DFT results

With HSE06+D3(BJ), we obtain for InGa7Se6S2 (P3m1) (uniaxial ε_[11-20] = +2%, ε⊥ = 0) a theoretical band gap of 1.55 eV. With GGA-PBEsol, we obtain for CdIn2SiO6 (R3) a bulk modulus of 167 GPa.